non-polar orthorhombic (Pbcn) HfO2 with Y on 12.5% of the cation sites and Mo on 6.25% of the cation sites, stress-free, one quasi-random Hf26Y4Mo2O64 cell
functional: r2SCAN meta-GGA
remark: not checked against measurements
smallest pseudocubic lattice constant: 4.948 angstrom
middle pseudocubic lattice parameter: 5.237 angstrom
longest pseudocubic lattice parameter: 5.766 angstrom

oxygen vacancy (V_O) in amorphous indium gallium zinc oxide with In:Ga:Zn = 1:3:2, S1 (168-atom structural model)
functional: HSE06 + transition-state theory with r2SCAN prefactors
remark: a learned potential made the glass; not checked against measurements; corrected for the glass's own relaxation
log₁₀(D / cm² s⁻¹) at 100 °C for EF = E_CBM, including trapping at q = 0: -22.5
log₁₀(D / cm² s⁻¹) at 200 °C for EF = E_CBM, including trapping at q = 0: -18.1
log₁₀(D / cm² s⁻¹) at 300 °C for EF = E_CBM, including trapping at q = 0: -15.2
log₁₀(D / cm² s⁻¹) at 400 °C for EF = E_CBM, including trapping at q = 0: -13.2

cubic KTaO3 in Pm-3m, cubic perovskite phase, pure shear stress on the (001) plane in the [110] direction
functional: r2SCAN meta-GGA
interatomic distance of the most elongated K-O neighbor pair at 0% applied shear strain: 2.822 angstrom
interatomic distance of the most elongated K-O neighbor pair at 1.4% applied shear strain: 2.836 angstrom
interatomic distance of the most elongated K-O neighbor pair at 3.5% applied shear strain: 2.857 angstrom

adsorbed CHOH → adsorbed HCO + adsorbed H on θ-CuAl2(101) with Al/Cu termination
functional: harmonic transition-state theory on optB88-vdW//rev-vdW-DF2
remark: the same calculation in rev-vdW-DF2 missed its lab check on barriers
log10 k_fwd (s⁻¹) at 200 °C: 8.0
log10 k_fwd (s⁻¹) at 300 °C: 8.9
log10 k_fwd (s⁻¹) at 400 °C: 9.5

amorphous HfO2 with 6.7 F per nm², P atom (bonded to 3 H, and to Hf of the surface) of intact adsorbed PH3, coverage 0.84 per nm²
functional: r2SCAN ΔSCF on r2SCAN+rVV10 geometries
remark: its lab check passed, but had no case like this; one small patch, and a learned potential made the glass; the surface is metastable, as it has a lower form; a bond of the surface opens
P 2p3/2 BE (vs. E_vac of the adsorbate-free surface, one-point calibration to experiment): 137.28 eV

P substituting for Al at the coincidence interface of IrAl(110) with Ta-terminated WC-type TaN(0001), one solute atom per 1.14 nm², with TaN strained -0.4% and -4.2% to fit a 9:16 surface-cell match at 5.9° rotation
functional: DFT (PBEsol)
remark: the same calculation in r2SCAN missed its lab check; an idealized interface, with no sites tried inside the TaN; the conductor would break within itself first
Rice-Wang embrittlement energy per solute atom, signed negative for embrittlers and positive for cohesion enhancers, solute ending up on the IrAl fracture surface: -0.56 eV

ordered Hf0.5Zr0.5O2 in Pc, F–Sc defect pair (F_O–Sc_Hf), polar orthorhombic phase, alternating Hf/Zr (001) layers, charge state 0, O site coordinated by 2 Hf (2.04–2.13 Å) and 1 Zr (2.17 Å)
functional: r2SCAN meta-GGA
remark: such values missed their lab check, which had only other elements
initial-state Zr 3d BE shift vs. pristine bulk (one atom, 3.0 Å from defect center): 0.14 eV

the reaction Rh(hfac)(CO)2* → Rh(CO)2* + hfac* on Rh(111) precovered with 5.7 NH per nm², 1.57 nm² cell, hfac: hexafluoroacetylacetonate
functional: harmonic transition-state theory on r2SCAN+rVV10//rev-vdW-DF2
remark: the same calculation in rev-vdW-DF2 missed its lab check on clean surfaces' barriers; the barrier may be too high, as the path starts above the reactants' lowest state; the slab's lower magnetic state isn't used; may be too fast, as any rise to the separated fragments isn't counted
log10 k_fwd (s⁻¹) at 200 °C: -11.3
log10 k_fwd (s⁻¹) at 300 °C: -7.0
log10 k_fwd (s⁻¹) at 400 °C: -3.9
log10(reaction probability per collision from the gas) at 300 °C, site blocking by the layer ignored: 0.0

monoclinic ZrO2 in P2_1/c, C at an interstitial site (C_i), total spin moment of 0 μB in the +2 charge state and 1 μB in the +1 charge state
functional: HSE06 hybrid DFT
remark: one charge is never the lowest (negative U); the host also self-traps holes; such energies were too low in their lab check
vertical emission energy for recombination of a valence band hole with the defect in charge state +1: 2.08 eV
vertical hole photoionization energy of the defect in charge state +2: 4.95 eV

rhombohedral ZnInGaO4 in R3m, Mg on the Zn site (Mg_Zn), ordered structure, neutral charge state, defect concentration 1×10²⁰ cm⁻³
functional: r2SCAN + T-matrix and Boltzmann transport
remark: this method missed its lab check; the real, disordered material conducts heat much less well
average inverse relaxation time for phonon-defect scattering at 1.5 THz (mass term only): 0.19 ns⁻¹

amorphous WO3, reaction W-O + H2S → W-SH + H-O of one molecule with one W-O bond, at one 1.94 Å bond picked for a low transition state, with the attacked W bonded to 5 O, and the leaving O to 2 W at an angle of 105° to the bond
functional: PBE0-D3(BJ) on r2SCAN+rVV10 geometries
remark: the same calculation in r2SCAN+rVV10 missed its lab check on reaction energies; a learned potential made the glass; other bonds change too; its cells are open ones, with large voids; the search is unsure in glasses with a metal; the attacked bond doesn't fully break; counted from a lower form of the glass
reaction energy ΔE referenced to the isolated molecule and the bare glass, negative if favorable: -0.79 eV

W replacing Ga near the interface of an amorphous SiO2 layer on amorphous InGaZnO4, 0.3 Å from interface 1 on the amorphous InGaZnO4 side
functional: TASK
remark: one site in one model; shallow levels aren't counted
lowest-formation-energy charge state with the Fermi level at the valence band edge of amorphous InGaZnO4: 3 e
stable charge state at the CBM of amorphous InGaZnO4: 1 e

amorphous Ga-Zn oxide (Ga:Zn = 1:1), Zn atom (bonded to 4 O and 1 H; to 4 O without the defect; 1.46 Å from the defect) at an O vacancy holding one H (charge -1; as H on metal; the missing O was bonded to 1 Ga and 2 Zn; nearest metals Zn at 1.5 Å, Zn at 2.1 Å, Ga at 2.7 Å, Ga at 2.9 Å and Ga at 3.4 Å)
functional: r2SCAN meta-GGA
remark: such values missed their lab check; a learned potential made the glass; metals trap two of the electrons
nuclear quadrupole coupling constant C_Q of ⁶⁷Zn: 38.4 MHz
η (EFG): 0.61

COOH adsorbed on a (111) iridium surface already carrying 1.9 acetylacetonate groups per square nanometer, 1.61 nm² cell, acac: acetylacetonate
functional: rev-vdW-DF2
net Bader charge of the adsorbate: -0.26 e
work function change upon adsorption, ΔΦ: 0.12 eV
highest harmonic vibrational frequency of the adsorbate: 3129 cm-1

the reaction AlH(CH3)2* → Al(CH3)2* + H* on Al/Ni-terminated NiAl(110) precovered with 2.4 acac per nm², 1.64 nm² cell, acac: acetylacetonate
functional: harmonic transition-state theory on rev-vdW-DF2
remark: this method missed its lab check on clean surfaces' barriers; an adsorbed state may be short-lived
log10 k_fwd (s⁻¹) at 200 °C: 13.0
log10 k_fwd (s⁻¹) at 300 °C: 13.1
log10 k_fwd (s⁻¹) at 400 °C: 13.1

interstitial-type H defect near the boundary of non-crystalline HfO2 on non-crystalline Al2O3, 1.1 Å from interface 1 in a-Al2O3, bonded to 1 O for q = +1 and to 1 Al + 1 Hf for q = -1
functional: HISS
remark: one site in one model; its depth differs with its charge; the same calculation in HSE06 missed its lab check
effective electron correlation energy, U_eff, of the defect in charge state 0: -3.28 eV

Hf0.5Zr0.5O2:Mg,Ta (6.25 and 12.5 cat%, respectively) in the monoclinic P21/c phase, stress-free, Hf13Zr13Ta4Mg2O64 SQS supercell, one configuration
functional: DFT (PBEsol)
remark: not checked against measurements
energy relative to the polar orthorhombic Pca2_1 phase: -67.5 meV per formula unit

amorphous In-Ga-Zn-O (In:Ga:Zn = 2:1:3), 15 O atoms (those within 4 Å of the defect) at an O vacancy holding one H (charge -1; as H on metal; the missing O was bonded to 1 In, 1 Ga and 1 Zn; nearest metals Zn at 1.7 Å, Ga at 1.7 Å, In at 2.3 Å, In at 2.8 Å and Zn at 3.2 Å)
functional: r2SCAN meta-GGA
remark: not checked against measurements; a learned potential made the glass; it may ionize in a larger cell; metals trap two of the electrons, and in HSE06 such forms are almost never as stable as charge +1; without the cell's charged background, about 0.2 eV higher per unit of positive charge
average initial-state O 1s core-level binding energy shift relative to the same atoms in the defect-free structure: -0.15 eV

low quartz (SiO2), Zr–Cu defect pair (Zr_Si–Cu_i), charge 0, spin 1/2, about C1 symmetry, nucleus: Si with 4 O at 1.59 to 1.62 Å, 4.74 Å from the atom with the most spin
functional: DD-PBE0 on HSE06 geometries
remark: this charge is never the stable one; the isotropic part lacks core polarization
isotropic hyperfine constant a(²⁹Si): -7.06 MHz
anisotropic ²⁹Si hyperfine constant b (A∥ = a + 2b): -0.42 MHz

cubic BN in F-43m, C–Si defect pair (C_N–Si_B), charge-state-specific ground-state geometry
functional: r2SCAN meta-GGA
remark: not checked against measurements
relaxation volume of the defect with charge 0: 8.6 Å3
formation energy sensitivity to equibiaxial tensile strain in the (001) plane for the defect with charge 0, ∂E_form/∂ε: -329 meV/%
strain sensitivity of the defect formation energy under [110] uniaxial tensile stress, signed minimum over orientations (q = 0): -168 meV/%
dE_f/dε for uniaxial stress ∥ [110] (ε > 0 in tension, q = 0, max. over orientations): -163 meV/%

alpha-quartz GeO2 in P3_121, S interstitial migration, path: the lowest for long-range travel along one line, charge 0
functional: r2SCAN meta-GGA
remark: a rival form or path lies close; not checked against measurements
minimum eigenvalue of ΔPij = Pij(saddle) − ⟨Pij(ground state)⟩, averaged over orientations, P being the elastic dipole tensor (positive for expansion): -3.7 eV
intermediate principal component of the activation elastic dipole, saddle point minus orientation-averaged ground state (positive if it expands the crystal): -2.9 eV
ΔP_max, largest principal elastic dipole of the transition state after subtracting the orientation-averaged ground-state dipole (positive for dilatation of the crystal): 3.9 eV

one Zn-for-Si substitution 5.6 Å deep in ZrSi2(021) with Si termination, lattice parameters c < a < b
functional: BEEF-vdW on rescaled rev-vdW-DF2 geometries
remark: the same calculation in rev-vdW-DF2 missed its lab check on pure metals
Zn-for-Si substitution energy vs. solid zinc and silicon: 0.75 eV

a-In-Zn-O (cation ratio In:Zn = 1:2), O atom (neighbours Zn at 2.02 Å (which has 4 O), Zn at 2.02 Å (4 O), Zn at 2.05 Å (4 O), In at 2.15 Å (5 O); 1.66 Å from the defect) at an O vacancy (charge +2; the missing O was bonded to 1 In and 3 Zn; nearest metals Zn at 1.8 Å, In at 2.5 Å, Zn at 2.5 Å, Zn at 2.6 Å and In at 3.3 Å)
functional: HSE06 ΔSCF on r2SCAN geometries
remark: not checked against measurements; a learned potential made the glass; includes a lasting rearrangement of the glass; without the cell's charged background, about 0.2 eV higher per unit of positive charge
O 1s XPS binding energy shift vs. the mean over O atoms in the defect-free film: 0.63 eV

a regular Hf-O bond near the interface of amorphous HfO2 on amorphous SiO2, 0.9 Å into the amorphous HfO2 from interface 2, total charge 0, reaction: Hf-O + H2 → Hf-H + H-O
functional: RPBE + transition-state theory with a kT/h prefactor
remark: one path at one site in one model; the bonds that change differ from those named; not checked against measurements
log₁₀ of the forward reaction rate (s⁻¹) including zero-point energy at 125 °C: -3.4
log₁₀ of the forward reaction rate (s⁻¹) including zero-point energy at 400 °C: 3.5
log10 k_−1 (k_−1 in s⁻¹, reverse step, ZPE-corrected) at 125 °C: 5.3
log10 k_−1 (k_−1 in s⁻¹, reverse step, ZPE-corrected) at 400 °C: 8.6

ScAl in Pm-3m, dissolved Cd, rich limits set by the pure elements or spontaneous vacancies, ignoring other compounds
functional: PBEsol on r2SCAN geometries
remark: the same calculation in r2SCAN missed its lab check; this route is in doubt
activation energy for Sc-vacancy-mediated diffusion at equilibrium under Sc-rich conditions, referenced to the most stable site: 4.56 eV
Q (V_Al mechanism, equilibrium, Sc-rich, from the most stable site): 3.19 eV
Q (V_Sc mechanism, equilibrium, Al-rich, from the most stable site): 1.83 eV
activation energy for Al-vacancy-mediated diffusion at equilibrium under Al-rich conditions, referenced to the most stable site: 4.19 eV

cubic ordered Mg0.75Cd0.25Te in P-43m, Ta on the Cd site (Ta_Cd), ordered alloy
functional: HSE06 hybrid DFT
remark: spin-orbit coupling matters here, and is left out; less sure for a partly filled d or f shell; the host's gap may be too narrow
E(2+/1+) - E_VBM: 0.61 eV
E_CBM - E(2+/1+): 2.14 eV
E(1+/0) - E_VBM: 2.13 eV
E_CBM - E(1+/0): 0.62 eV

4H-SiC in P6_3mc, C–C defect pair (C_Si–C_i), 4H, k site of the Si sublattice, charge state +1 with S = 1/2, near-Cs symmetry
functional: DD-PBE0 on HSE06 geometries
total net spin on carbon atoms: 0.80 electrons
total net spin on silicon atoms: 0.20 electrons

a-Al2O3 with 7.2 surface OH sites per nm², band of the O-H stretch of OH bonded to Al (the lower in wavenumber of 2 such; one mode per cell) at the reacting site before the step O-H* + HfCl4 → O-HfCl3* + HCl, cell area 1.1 nm²
functional: r2SCAN+rVV10
remark: one small patch, and a learned potential made the glass; other bonds also changed, which the equation doesn't show
average bond length for the stretching mode: 0.959 angstrom
bond-parallel Cartesian force constant k∥ between the two bonded atoms: 50.9 eV/Å²

hexagonal La2O3 in P-3m1, N on the O site (N_O), net spin moment: 1 μB for charge +4, 2 μB for charge +3, metastable defect configuration for charge +4
functional: HSE06 hybrid DFT
remark: may be a broken-symmetry spin state; one charge is never the lowest (negative U); such energies were too low in their lab check
Eem^vert (e⁻ capture, initial q = +4): 3.99 eV

tetragonal Ru2Al3 in I4/mmm, S bound to the Al vacancy, minimum-energy site among the crystallographically distinct Al positions
functional: RPBE on rescaled r2SCAN geometries
remark: not checked against measurements
common logarithm of the vacancy content per matrix atom that puts half of the S in S–vacancy complexes at 100 °C: -58.8
common logarithm of the vacancy content per matrix atom that puts half of the S in S–vacancy complexes at 400 °C: -32.9
common logarithm of the vacancy content per matrix atom that puts half of the S in S–vacancy complexes at 800 °C: -20.9

a free-standing (001) film of 6 cation layers cut from monoclinic (P21/c) Hf0.5Zr0.5O2, Hf and Zr in alternate planes, 2×1 cell, bare, doped with 2 In for Hf and 1 O vacancy per 53 Å² cell, dopants in the outermost cation layer at the face with the lower vacuum level before doping
functional: one-shot HSE06 on r2SCAN+rVV10 orbitals and geometries
remark: not checked against measurements; the k-mesh can miss a band edge
IE at the face with the higher vacuum level in the undoped film: 8.82 eV
surface ionization energy, face with the lower undoped-film vacuum level: 8.29 eV
electron affinity of the surface that had the higher vacuum level before doping: 4.47 eV
electron affinity at the face with the lower vacuum level before doping: 3.94 eV
theoretical Eg (counting any surface states): 4.35 eV

Al_4 on F-terminated TiN(111), F filling every site of the next N layer, most stable structure located, not reacted with the substrate
functional: DFT (PBEsol)
remark: the same calculation in r2SCAN+rVV10 missed its lab check; the intact adatom is only metastable; rests on an intact structure that is metastable against reacting with the surface; an idealized termination
per-atom dissociation energy of the supported cluster into isolated adatoms: 0.57 eV
reaction energy for cluster(N) → cluster(N−1) + isolated adatom, all adsorbed: 1.19 eV